Q: What does PBE give for a sheet of Al5GaSe6 (remark: doubtful)?
A: The ionization potential is 5.73 eV.